DFT results

Ca4BiTe2I in I4/mmm, (100) surface, 9.5 Å film | PET-MAD-S 1.6 (machine-learned potential) | surface energy 0.3 J/m2
BaBi2O6 in P-31m, P substituting for O, 1 in 18 | MACE-MPA-0 (machine-learned potential) | substitution energy 0.9 eV
Co2Pt in Pnma, Co_Pt⁰, simulation box of 24 atoms | PBEsol | density of states within about 0.4 eV of the Fermi level 1.110 states/eV per atom | spin polarisation near the Fermi level -56.64 % | net spin moment of the cell 32.36 μB | largest spin moment on one atom 1.817 μB
SnSb3 in R-3m | vdW-DF-C09 | density of states within about 0.4 eV of the Fermi level 0.344 states/eV per atom
TiNi6Zn in P4/mmm, Vac_Zn⁰, simulation box of 32 atoms | r2SCAN | density of states within about 0.4 eV of the Fermi level 0.658 states/eV per atom | spin polarisation near the Fermi level -57.04 % | net spin moment of the cell 7.015 μB | largest spin moment on one atom 0.441 μB
Ga4Al2AsSb5 in P3m1, Sn_Sb (site 3 of 5), 1 out of 20 | SCAN+rVV10 (remark: doubtful: it includes the strain energy of another functional's geometry) | substitution energy 0.9 eV
Ag2Al2S3Te in C2 | HSE06 | calculated band gap 2.6 eV
CuAgBiO3 in Pc | PBEsol | density 8.494 g/cm³ | mean distance to the nearest neighbour 2.034 Å | lattice constant a 6.145 Å | lattice constant b 5.910 Å | lattice constant c 10.75 Å | β of the conventional cell 120.9 °
SnSi2Ge3 in C2/m | SevenNet-0 (machine-learned potential) | lowest optical phonon at the zone centre (negative if imaginary) 50.91 cm⁻¹
Cu2Al2STe3 in C2, Cl_S, 1 out of 4 | PBEsol (remark: doubtful) | net spin moment of the cell 0.333 μB | largest spin moment on one atom 0.035 μB
Ca2HfPbO6 in P21/c | r2SCAN+rVV10 | calculated widest gap near the Fermi level 2.940 eV | calculated gap between filled and empty levels 2.940 eV
V6IrRh in Pm-3 | r2SCAN | density 9.268 g/cm³ | mean distance to the nearest neighbour 2.448 Å | mean distance from Ir to its 12 nearest neighbours 2.659 Å | mean distance from Rh to its 12 nearest neighbours 2.659 Å
Hf2TiSi2 in P4/mbm | r2SCAN | density of states within about 0.2 eV of the Fermi level 0.731 states/eV per atom
Mo4S2Te3Se3 in Pm | rVV10 | volume 22 Å³/atom
La3Zn2Al in P4/mmm, (110) surface, 7.8 Å film | HISS+SOC (remark: doubtful) | density of states within about 0.2 eV of the Fermi level 0.584 states/eV per atom
In2Au2Sn in P21/m, (010) surface, 4.7 Å thick layer | LDA | density of states within about 0.2 eV of the Fermi level 0.672 states/eV per atom
Ca2PtSi in P21/m | HSE06 | density of states within about 0.4 eV of the Fermi level 0.363 states/eV per atom
Ba2NiCu in R3m, (11-20) surface, 6.4 Å thick layer | r2SCAN+rVV10 | surface energy 0.6 J/m2
ordered PbS0.5Te0.5 in C2/m, (001) surface, 7.2 Å thick layer | LDA | electron affinity 4.2 eV
Y2Rh5P2 in P4/mmm, H_i⁰, 36-atom cell, chemical potentials of the pure elements | r2SCAN+SOC | formation energy -0.1 eV
CoNiZnGe in F-43m, Vac_Zn⁰, 32-atom cell, chemical potentials of the pure elements | r2SCAN | formation energy 0.7 eV
CrSCl in Pmmn | HLE17 | largest spin moment on one atom 3.318 μB
Au9In3Bi2Sb in R3 | vdW-DF3-opt2 | density of states within about 0.4 eV of the Fermi level 0.346 states/eV per atom
Zr5Te2S2 in C2/m | PBEsol | density of states within about 0.4 eV of the Fermi level 0.620 states/eV per atom | energy of mixing from Zr5Te4 and Zr5S4 in the I4/m structure -11.11 meV/atom
Sc3Pd2Zn in P4/mmm, (110) surface, 4.7 Å thick layer | r2SCAN (remark: doubtful) | density of states within about 0.2 eV of the Fermi level 0.812 states/eV per atom
Al2Si2P3Br3 in P31m, 2D sheet, 1 layer thick | r2SCAN+D3(BJ) | cleavage energy 0.2 J/m2
Cr7Ge in P4/mmm, intermediate pair | PBEsol+DMFT | largest lasting moment of a d shell in the paramagnet 0.342 μB | largest instantaneous moment of a d shell 1.995 μB
NiPtSi4 in P4/mmm | HSE06 | density of states within about 0.4 eV of the Fermi level 0.190 states/eV per atom
CaLa2ThN4 in I4/mmm, (100) surface, 12.8 Å thick layer | r2SCAN+D4 | electron affinity 1.7 eV
ordered Ge2.5Si1.5C3 in Cm | GFN1-xTB (tight binding) | density of states within about 0.4 eV of the Fermi level 0.107 states/eV per atom
Sc3Fe8Ga in R3m, Pt_Fe (site 2 of 4), doped with 12.5% platinum | LDA | density of states within about 0.4 eV of the Fermi level 1.002 states/eV per atom | spin polarisation near the Fermi level -18.49 % | net spin moment of the cell 9.725 μB | largest spin moment on one atom 1.568 μB
NbWCrMn in F-43m, Vac_Mn⁰, 32-atom cell, chemical potentials of the pure elements | SOGGA | formation energy 2.5 eV